KZnScTe3 in Cmcm by DFT (r2SCAN) → ε(0) 15.8